AlPd$_6$Ta [P4/mmm], +2% uniaxial deformation along [001] | SG4 | electronic density of states near the Fermi level (within about 0.2 eV): 0.116 states/eV per atom | strain energy per atom: 3.651 meV/atom | uniaxial stress (tension positive): 4.085 GPa
TiCo5Al4 [P4/mmm] | SevenNet-l3i5 (machine-learned potential) | bulk modulus: 169 GPa
Hg$_3$Ir$_2$Sc$_3$ [P$\bar{6}$2m] | DFT-LDA | electronic density of states near the Fermi level (within about 0.2 eV): 0.647 states/eV per atom
AlIrSrO$_6$ [P$\bar{3}$1c] | r²SCAN | V/N: 13.3 Å³ per atom